Calculated properties

- PH3 adsorbed on bare β-Mo2N(001), coverage 0.69 per nm², intact: r²SCAN+rVV10 (remark: the surface is metastable, as it has a lower form; at best metastable, as a reacted form is lower in r2SCAN+rVV10) shortest bond from adsorbate P to surface Mo 2.48 Å, largest P-H bond length change upon adsorption -0.006 Å